[PBEsol ΔSCF on r²SCAN+rVV10 geometries] clean AlN(10-10), surface N atom (bonded to 3 Al, and to Hf of the adsorbate; 0.1 Å above the adsorbate-free surface's top heavy atom) beside intact adsorbed Hf(NEtMe)4, at a coverage of 0.59/nm² (remark: its lab check passed, but had no case like this; partly dissociated, with a bond stretched by over 18%; at best metastable, as a reacted form is lower): N 1s binding energy (referenced to the vacuum level of the adsorbate-free surface, calibrated to one measured line) = 401.73 eV, nitrogen 1s core-electron binding energy shift (ΔCEBE) from the same level in the substrate = 0.37 eV
[r²SCAN on HSE06 geometries] ZrSiO4 in I41/amd, N on O's site next to N on O's site, charge +1, spin 1/2, about C1 symmetry, nucleus: Zr with 6 O at 2.06 to 2.42 Å and 2 N at 2.16 to 2.25 Å, 2.16 Å from the atom with the most spin (remark: a lower, rearranged state exists; the isotropic part lacks core polarization; in a test radical the isotropic part was over 25% off the all-electron value): axial hyperfine parameter b of ⁹¹Zr (defined by A∥ = a + 2b) = -2.53 MHz
[DFT (LDA)] layered-hexagonal Al0.75Sc0.25N (constrained flat) with O at a 6.25% anion-site fraction and cation vacancies at a 2.08% cation-site fraction for charge balance, epitaxially strained to the (0001) plane of the wurtzite phase at +1% biaxial strain, single Al35Sc12N45O3 SQS (remark: not checked against measurements): lattice constant a = 3.235 angstrom, lattice parameter c = 4.351 angstrom
[PBE0-D3(BJ)//ωB97X-D3(BJ)] the gas-phase protolysis Si(CH3)3(N(CH3)2) + CH3SH → Si(CH3)2(N(CH3)2)(SCH3) + CH4: enthalpy of reaction at 298 K = -75.5 kJ mol⁻¹
[PBEsol on HSE06 geometries] m-HfO2, W_{Hf}–Sc_{Hf} pair, charge +2, spin 1/2, about C1 symmetry, nucleus: Sc with 7 O at 2.09 to 2.30 Å, part of the defect, 2.18 Å from the atom with the most spin (remark: transition-metal guests' couplings missed their lab check): isotropic component of the ⁴⁵Sc hyperfine interaction = -6.70 MHz, b(⁴⁵Sc) (where A∥ = a + 2b) = 0.33 MHz
[DFT-r2SCAN] amorphous mixed oxide of indium, gallium and zinc in the atomic proportions 4:1:1, In atom (neighbours O at 2.10, 2.13, 2.14 and 2.18 Å; H at 1.92 Å; nearest metal In at 3.16 Å; 1.92 Å from the defect) at an O vacancy holding one H (charge +1; as H on metal; the missing O was bonded to 3 In and 1 Zn; nearest metals In at 2.2 Å, In at 2.3 Å, Zn at 2.5 Å, In at 2.6 Å and Ga at 3.3 Å) (remark: such values missed their lab check, which had only other elements; a learned potential made the glass): ¹¹⁵In quadrupolar coupling constant C_Q = 291 MHz, quadrupolar asymmetry parameter ηQ = 0.37
[HSE06 on HSE06+D3(BJ) geometries] a-SiO2-coated MoS2 monolayer, S atom (bonded to 3 Mo at 2.36 to 2.37 Å; 0.7 Å from the defect's centre; 1.7 Å into the monolayer MoS2 from the interface) at an S vacancy (charge -1; spin moment 1 μB; 1.5 Å into the monolayer MoS2 from the interface) in a stack (remark: one small model of the interface; includes a wider rearrangement of the stack; atoms move off their sites): ground-state intrinsic atomic orbital charge q_IAO of S = -0.20 e
[r²SCAN+rVV10] clean NiSi(010) slab (Miller indices referred to the Pnma cell with b shortest), surface Ni atom (bonded to 4 Si, and to 2 C of the adsorbate; 0.1 Å above the adsorbate-free surface's top heavy atom) beside intact adsorbed Ru(EtCp)2, at a coverage of 0.44/nm² (remark: the thin slab distorts; the surface is metastable, as it has a lower form; partly dissociated, with a bond stretched by over 18%): smallest bond length d(Ni–Si) = 2.22 angstrom, max. Ni-Si bond distance = 2.34 angstrom, shortest Ni–C bond length to the adsorbate = 2.32 angstrom, maximum Ni–C bond distance to the adsorbate = 2.38 angstrom
[transition-state theory on HSE06-D3(BJ)//r²SCAN+rVV10] α-quartz SiO2(10-10) with 7.6 vicinal silanols per nm², etch step (*O)3SiF + HF(g) → (*O)2SiF2 + *OH (HF breaking the Si-O back bond), 1.31 nm² cell (remark: r2SCAN+rVV10 missed its lab check on barriers; a lower path may exist): log10 of the forward rate per vacant site (s⁻¹) from the gas at a reactant partial pressure of 1 Torr and 250 °C = -10.0, log10 of the forward rate per vacant site (s⁻¹) from the gas at a reactant partial pressure of 1 Torr and 600 °C = -5.1, base-10 logarithm of the first-order rate constant in s⁻¹ for reaction of the adsorbed reactant at 25 °C = -19.0, base-10 logarithm of the first-order rate constant in s⁻¹ for reaction of the adsorbed reactant at 250 °C = -5.6, base-10 logarithm of the first-order rate constant in s⁻¹ for reaction of the adsorbed reactant at 600 °C = 1.5
[LAK on r²SCAN geometries] amorphous mixed oxide of indium, gallium and zinc in the atomic proportions 2:1:3, O atom (bonded to 2 In and 2 Zn; 2.82 Å from the defect) at an O vacancy holding two H (charge +2; as one H on metal and a hydroxyl; the missing O was bonded to 4 In; nearest metals In at 2.2 Å, In at 2.2 Å, In at 2.5 Å, Zn at 3.0 Å and In at 3.1 Å) (remark: such values missed their lab check; a learned potential made the glass; includes a lasting rearrangement of the glass): C_Q(¹⁷O) = 2.59 MHz
[RPBE//rev-vdW-DF2] the reaction Ru(dmbd)(CO)3* → Ru(CO)3* + dmbd* on Ru(10-15) precovered with 1.2 dmbd per nm², 1.69 nm² cell, dmbd: 2,3-dimethylbutadiene (remark: the clean surface was searched harder than the layer): transition-state destabilization relative to the clean surface, both energies referenced to the gas (positive = less stable) = 0.91 eV
[r²SCAN molecular dynamics] initially bare cubic TaN(100), then modified (added O: 1.3 per nm²), recoil ejection of O from the surface, kick along the outward normal to the O atom, which has 1 O-Ta bond to the surface and is outermost, 0.77 nm² cell at 0 K, one trajectory after a recoil of 9.124 eV: net upward shift of the oxygen atom 5.49 fs into the trajectory = 0.53 angstrom, net upward shift of the oxygen atom 12.89 fs into the trajectory = 1.05 angstrom, net upward shift of the oxygen atom 23.46 fs into the trajectory = 1.58 angstrom, net upward shift of the oxygen atom 35.08 fs into the trajectory = 2.02 angstrom, net upward shift of the oxygen atom 51.68 fs into the trajectory = 2.53 angstrom
[r²SCAN+rVV10] La2O3 in the amorphous state, reaction La-O + H2 → La-H + H-O of one molecule with one La-O bond, one typical site: 2.31 Å bond, attacked La with 5 O neighbors, leaving O with 4 La neighbors, angles to the bond 98°, 103° and 124° (remark: barely checked against measurements; a learned potential made the glass; other bonds change too; probably about 0.2 eV too low, to judge by coupled cluster on molecules; the search is unsure in glasses with a metal; the attacked bond doesn't fully break): transition-state energy relative to the gas-phase molecule and pristine glass = 0.78 eV, activation energy relative to the molecule's lowest-energy state next to the bond = 0.20 eV
[a mean-field microkinetic model on optB88-vdW//rev-vdW-DF2 (worse than guessing on published processes)] thermal-mode ALD Ir on Ir(100) (precursor: Ir(CH2CHCH2)(CO)3, co-reactant: O2), doses: 10 Pa for 2 s then 100 Pa for 10 s, with 5 s purges (remark: this model missed its lab check; the precursor already loosens a ligand as it lands; the model has no sink for the precursor's carbon, so any that stays limits growth; no growth of Ir, with solid C favoured; that may be false, as this functional puts deposition too far uphill): net growth per cycle (GPC) of Ir at 100 °C = 0.00 atoms/nm²
[r²SCAN+rVV10] clean (10-10) facet of wurtzite-phase ZnO, reaction TiCl3* → TiCl2* + Cl* (further dissociation; following TiCl4 → TiCl3* + Cl*; the grafted Ti is bonded to two O of the surface), 1.34 nm² slab cell (remark: not checked against measurements): energy of reaction = -0.64 eV, ΔE to the best-site product found = -0.99 eV
[DFT-r2SCAN] amorphous indium-gallium oxide (1:1 In:Ga), O atom (bonded to 3 Ga; 3.48 Å from the defect) at an O vacancy with one H 2.5 Å away (charge -1; as H on metal; the missing O was bonded to 3 In; the metals nearest to the vacant site are In at 1.6 Å, In at 1.9 Å, In at 2.2 Å, Ga at 3.2 Å and In at 3.5 Å) (remark: such values missed their lab check; a learned potential made the glass; metals trap two of the electrons, and in HSE06 such forms are almost never as stable as charge +1): C_Q(¹⁷O) = 6.30 MHz, quadrupolar asymmetry parameter ηQ = 0.17